Computed values

When a substitutional Se impurity at the P site (8-fold site) in Zr₃Pd₄P₄ (Immm) (1 in 12) is calculated with r2SCAN, the substitution energy is 0.5 eV.
We ran LDA on a substitutional Pb impurity at the In site (site 3 of 3) in Ba₂Mg₃In₄Al (P-4m2) (1 in 16) (remark: doubtful: it includes the strain energy of another functional's geometry) and found that its substitution energy is -0.2 eV.
We ran MACE-MPA-0 (machine-learned potential) on a substitutional Nb impurity at the Ta site (next to 2 Ag, 7 Al, 3 Cu and 4 Ta) in Ta₂AgCuAl₂ (Pm) (1 in 12) and found that its substitution energy is -0.2 eV.
When a substitutional vanadium impurity at the Sc site in wolframite-type ScTaO₄ (P2/c) (1 in 4) is calculated with r2SCAN, the substitution energy is 3.4 eV.